Calculated properties

With HISS, we obtain for Sn on In's site next to a vacancy of In in bixbyite In2O3 [Ia-3] (on the In site with 6 O neighbours at a mean 2.18 Å and the In site with 6 O neighbours at a mean 2.19 Å, net spin 2 μB at charge +2 and 1 μB at charge +1) (remark: such barriers missed their lab check, and real ones can be far lower) a classical electron capture barrier at charge +2 from the configuration coordinate diagram of 0.27 eV and a Marcus electron-capture barrier, q = +2 of 0.29 eV. With DFT-r2SCAN, we obtain for a suspended (110)-oriented film, 1.3 nm in thickness, of ScAl$_3$ [Pm-3m] (9 atomic layers, both faces Al-terminated, with 4.2 F atoms/nm² adsorbed in an ordered layer on the top face) a relaxed d_1,2 (top layer = 1) of 1.376 Å, a relaxed d_2,3 (top layer = 1) of 1.478 Å and a relaxed d_3,4 (top layer = 1) of 1.445 Å. Calculations on the second transition state in the aqueous cleavage of the Si-F bond of Si(OH)3-F by OH⁻ (no further explicit waters, etchant at 1 mol/L, associative path; at this point: Si-F breaks) with ωB97M-V/SMD//B3LYP-D4 yield a Si–F(leaving group) Wiberg bond index of 0.17, a partial charge on the central Si from IAO population analysis of 1.93 e and a leaving-fluorine IAO charge of -0.81 e. Calculations on Ga on the Ti site paired with a missing O atom in rutile (TiO$_2$) (charge +2, spin 1/2, about C1 symmetry, nucleus: O with 3 Ti at 1.90 to 2.01 Å, 2.77 Å from the atom with the most spin, mean of 2 alike) with PBEsol on HSE06 geometries yield an isotropic part of the ¹⁷O hyperfine tensor of -3.48 MHz, a uniaxial hyperfine constant b of the oxygen-17 nucleus (A∥ = a + 2b) of -5.28 MHz, an e²qQ/h for ¹⁷O of 0.97 MHz and a ∫(ρ↑ − ρ↓) dV over the atom's Voronoi cell of 0.033 electrons. Calculations on the cleavage by aqueous H$_3$PO$_4$ of the Hf–N bond in a Hf(OH)$_3$-NHHf(OH)$_3$ cluster modeling the oxidized surface of hafnium nitride (3 further explicit waters, etchant at 1 mol/L, a path on which the metal first binds the new group) with r2SCAN-D4/SMD//B3LYP-D4 (remark: this method missed its lab check; no saddle was found, so a constrained structure stands in for it; includes the metal's uptake of water; the metal may hold too few waters; forms with a further bridge, which can be much lower, were left out) yield a Gibbs free energy change from the isolated reactants to transition state 3 (hafnium–nitrogen bond scission) at 25 °C of -165.5 kJ mol⁻¹. With rev-vdW-DF2, we obtain for an ordered monolayer of the carboxylic acid C5H10O2 (R-COOH → RCOO* + H*, R = butyl, H* on a surface anion) on bare α-Al2O3(0001) (3.41 molecules per nm², 2 per cell) (remark: this kind of calculation missed its lab check; such changes were mostly too negative) a ΔWF upon coating (vacuum-level offset, band bending not included) of -0.70 eV. Calculations on the hcp Ru(0001) / 4 atomic planes of bcc Nb(110) / hcp Ru(0001) junction (listed from the bottom up, matched at 11:9:11 surface cells, strained by up to 0.2%, each crystal's close-packed rows turned from the last one's by 5° then 5°) with DFT-r2SCAN (remark: an idealized interface) yield a Bader charge per area on the lower Ru (positive = electron loss) of -4.9 e/nm², an areal Bader charge density of the Nb of 9.7 e/nm² and a σ$_{Bader}$(Ru, top) of -4.9 e/nm². Calculations on Mg on the Zn site paired with N on the O site in ZnGaInO$_4$ [P2/m] (with its cations ordered, on the O site with 2 Ga + 2 Zn neighbours at a mean 1.99 Å, net spin 1 μB at charge +2 and 0 μB at charge +1, in a metastable form at charge +1) with DFT-r2SCAN (remark: one charge is never the lowest (negative U); the pair isn't bound at some charges; such energies were too low in their lab check) yield a vertical luminescence energy for conduction-band electron capture, initial defect charge +2 of 0.10 eV and a vertical optical ionization energy, hole to the valence band, initial charge state +2 of 1.69 eV. Calculations on the reaction Si$_2$H$_6$* → 2 SiH$_3$* on Si-terminated Mo$_3$Si(110) precovered with 5.9 I per nm² (1.35 nm² cell) with harmonic transition-state theory on rev-vdW-DF2 (remark: this method missed its lab check on clean surfaces' barriers; an adsorbed state may be short-lived; the layer rearranges into a higher form than its reference, and a lower one may exist) yield a log10 of the site-normalized backward rate constant in s⁻¹ at unit coverages, 300 °C of 4.5. With RPBE ΔSCF on r2SCAN+rVV10 geometries, we obtain for a C atom (bonded to 3 H and C; one of 3 alike) of intact adsorbed (3-aminopropyl)triethoxysilane on Ru(0001) surface with a 1/4 ML p(2×2) oxygen adlayer in hcp hollow sites (coverage 0.57 per nm²) (remark: not checked against measurements; the hole is probably overscreened in this small cell; a charge-transfer final state, so the main line may lie higher) a core-level C 1s binding-energy shift (relative to C bonded to 3 H and C in gaseous APTES, after adding the adsorbate-free surface's work function) of 0.74 eV. Calculations on amorphous Cu$_{50}$Ta$_{50}$ with one Ta atom replaced by Pd (mean over sites) with RPBE on r2SCAN geometries (remark: not checked against measurements; a learned potential made the glass; only 2 sites gave a value) yield a substitution energy with bulk Pd and bulk Ta as reference states of -0.40 eV. With DFT-r2SCAN, we obtain for a Zn atom (bonded to 5 O; to 4 O without the defect; 3.31 Å from the defect) at interstitial H (charge +1; as a hydroxyl; nearest metals Zn at 2.4 Å, Zn at 2.4 Å, Zn at 2.5 Å, Zn at 2.6 Å and In at 2.6 Å) in a-InZnO (In:Zn = 1:2) (remark: such values missed their lab check; a learned potential made the glass) a zinc-67 quadrupolar coupling C_Q of -21.2 MHz and an asymmetry η$_Q$ of the quadrupole coupling tensor of 0.70. With G0W0@r2SCAN + r2SCAN relaxation energies, we obtain for Ti on the Al site in ordered AlSb$_{0.125}$As$_{0.875}$ [F-43m] (an ordered alloy, on the 16e site with 4 As neighbours at a mean 2.48 Å) (remark: less sure for a partly filled d or f shell; not converged with the cell's size; not checked against measurements) a (+/0) thermodynamic transition level above the valence band edge of 0.92 eV. Calculations on BH$_3$ on Mo(321) with 6.3 preadsorbed I atoms per nm² (1.11 nm² cell) with rev-vdW-DF2 yield a net Bader charge of the adsorbate of -0.79 e, a work function change upon adsorption, ΔΦ of 0.11 eV and a highest harmonic vibrational frequency of the adsorbate of 1991 cm^-1. Calculations on Al(N(CH3)2)F2 adsorbed on Al/Ru-terminated RuAl(110) with optB88-vdW//rev-vdW-DF2 (remark: the same calculation in rev-vdW-DF2 missed its lab check) yield an adsorption energy E$_{ads}$ (negative = bound) of -2.35 eV and a formation energy referenced to solid Al and gas-phase CH$_4$, NH$_3$, HF and H$_2$ of -3.68 eV. Calculations on the aqueous cleavage of the Si-N bond of Si(NH2)(OH)2-NH2 (a cluster model of silicon nitride) by H2PO4⁻ (3 further explicit waters, etchant at 1 mol/L, associative path) with ωB97M-V/SMD//B3LYP-D4 (remark: this method missed its lab check) yield an electronic complexation energy (reactant complex minus separated reactants) of -55.2 kJ mol⁻¹, an electronic energy of the first transition state (Si-O bond formation) relative to the separated reactants of -37.0 kJ mol⁻¹, an electronic energy of INT1 (adduct) relative to the isolated reactants of -48.9 kJ mol⁻¹, a ΔE(TS2, H transfer) relative to separated reactants of -39.4 kJ mol⁻¹, an electronic energy of the addition intermediate Int2 relative to the separated-reactant asymptote of -107.6 kJ mol⁻¹ and a ΔE$_{el}$ of the Si–N bond-breaking transition state TS3 vs. separated reactants of -76.6 kJ mol⁻¹.